Formula, Symmetry, Functional, Crystallographic density Dx [g/cm3], Mean nearest-neighbor separation [angstrom], Length of lattice vector a [angstrom], c [angstrom], Se-site bond length averaged over the 2 nearest neighbours [angstrom]
trigonal ordered BaZr₀.₅Ti₀.₅Se₃, P-3m1, GGA-PBEsol, 5.685, 2.759, 6.999, 6.111, 2.606